First-principles data

formula & symmetry & functional & atomic volume [Å^3/atom] \\
\hline
SbS & P-3m1 & PET-OMat-S+D3(BJ) (machine-learned potential) & 25 \\